Compound	Method	Shortest distance across [Å]	Interface dipole [eV]
tetragonal tantalum dioxide (100) on orthorhombic ruthenium diarsenide (010)	r²SCAN+rVV10	1.85	0.17